Calculated properties

r²SCAN+U+rVV10 run on TiF4 (P1), (01-1) surface finished: E_surf = 0.33 J m⁻²
DFT-r2SCAN run on (2 1 0)-oriented rock-salt lead selenide surface (Fm-3m) finished: E_surf = 0.30 J m⁻²
r²SCAN+rVV10 run on (0001)-oriented TiCd3 surface (P-6m2) finished: E_surf = 0.96 J m⁻²
r²SCAN+rVV10 run on Mg4CdS5 (C2/m), (201) surface finished: E_surf = 0.76 J m⁻²
DFT-r2SCAN run on Ti7Al13 (Pmmm), (001) surface finished: E_surf = 1.56 J m⁻²
DFT-r2SCAN run on ZrCuSi (Pnma), (100) surface finished: E_surf = 2.24 J m⁻²
DFT-r2SCAN run on (1 0 0)-oriented LiSc3O4 surface (I4/mmm) finished: E_surf = 1.18 J m⁻²
DFT-r2SCAN run on (0 0 1)-oriented Y3Ni2RhSb3 surface (I-4m2), no spin finished: E_surf = 1.10 J m⁻²
DFT-r2SCAN run on (1 1 0)-oriented RaPbS2 surface (P21/c) finished: E_surf = 0.34 J m⁻²
DFT-r2SCAN run on (0 1 0)-oriented Ca2MgN2 surface (Cmc21) finished: E_surf = 1.09 J m⁻²
DFT-r2SCAN run on (1 1 1)-oriented MgPd2Ga surface (Fm-3m) finished: E_surf = 1.35 J m⁻²
DFT-r2SCAN run on Ca3V2O8 (R-3c), (02-21) surface (remark: perhaps lowered by a distortion) finished: E_surf = 1.01 J m⁻²